Simulation summary

compound, space group, case, functional, remark, result
KIrF₆, R-3m, "(11-20)-oriented surface, 7.6 Å film", HSE06, -, average nearest-neighbor distance 1.997 Å; extent of the slab's atomic coordinates along the surface normal 6.719 Å; min. internuclear distance 1.854 Å
AgCuAl₂Te₄, I-42m, -, HSE06, -, a 6.085 Å; c-axis length 12.59 Å; theoretical density 5.244 g/cm³; average nearest-neighbor distance 2.633 Å; min. internuclear distance 2.600 Å
TiIr₆Rh, Fm-3m, "Fe_{Rh} center, 1 in 4", r²SCAN+rVV10, doubtful, M_tot per cell 1.887 μB
Pt₅AlSi, P4/mmm, "Cd_{Al} center, 1 in 4", r2SCAN, -, average DOS within approximately ±0.4 eV of the Fermi level 0.462 states/eV per atom
Ag₂TlAlS₄, I-4, "Hg_{Ag} center (site 1 of 2), 1 in 8", HSE06, -, calculated energy gap between occupied and unoccupied states 0.000 eV
YScAl₂N₄, R3m, "(11-20)-oriented surface, 7.8 Å film", HSE06, -, specific surface energy 2.2 J/m2
Ga₂AlIn₃N₆, P1, -, GW (G0W0 from HSE06), -, median optical transition energy E_med 7.819 eV
Ti₂CrZn, P4/mmm, "Ta_{Ti} center, 1 in 16", r2SCAN, -, substitutional energy 0.1 eV
TaW₈, I4/mmm, "neutral Ta_{W} center (next to 8 W), 27-atom cell, Ta-rich", HSE06, doubtful: it includes the strain energy of another functional's geometry, E_f -0.5 eV
MnFe3CoNi, P4mm, "(110) surface, 3.5 Å film", PBEsol, "doubtful: the run may have ended in a false, metastable or unconverged electronic or spin state", average DOS within approximately ±0.2 eV of the Fermi level 1.158 states/eV per atom; spin polarization near the Fermi level -55.10 %
Ti₅WMn₄, P4/mmm, -, PBEsol, -, heat of formation -0.2 eV atom⁻¹
Ag2GaAlO4, I-4, "Zn substituting for Ga, 1 in 4", HSE06, doubtful: it includes the strain energy of another functional's geometry, substitutional energy 3.5 eV
In₂Ga₂Se₃Te, Pm, "neutral V_{Ga} center (site 4 of 4), 32-atom cell", LDA, -, calculated largest gap near EF 0.277 eV; calculated energy gap between occupied and unoccupied states 0.000 eV
LiMnO₄, Cmcm, "Cr_{Mn} center, 25% Cr", r²SCAN+rVV10, doubtful, calculated largest gap near EF 1.028 eV
Y₂SiSe, P4/mmm, "neutral Bᵢ center, 32-atom cell", PBEsol, -, average DOS within approximately ±0.4 eV of the Fermi level 0.296 states/eV per atom
ordered ScP₀.₅As₀.₅, P4/mmm, "Sb_{As} center, 1 in 8", PBEsol, -, substitutional energy 1.4 eV